Simulation summary

monoclinic Ge3Si4Sn5 (Pm, #6), Ga_{Si} defect (next to 2 Ge and 2 Si), 1 in 8 / v2-sregTM / density of states within about 0.4 eV of the Fermi level: 0.139 states/eV per atom
cubic Mn2SbTi (Fm-3m, #225) / SOGGA / density of states within about 0.4 eV of the Fermi level: 0.817 states/eV per atom / spin polarisation near the Fermi level: -49.59 % / largest spin moment on one atom: 0.606 μB